Simulation summary

diamond-cubic Ge, substitutional Pd impurity (Pd_Ge), zero net charge by DFT-r2SCAN (remark: rough, as its electronic state depends on the k-points; rough, as its distortion may be an artifact of one k-point) -> minimum palladium–germanium separation r_min 2.39 angstrom, interatomic distance r_Pd–Ge (2nd nearest Ge) 2.39 angstrom, palladium–germanium separation for the 3rd to 4th closest neighbouring germanium atoms 2.41 angstrom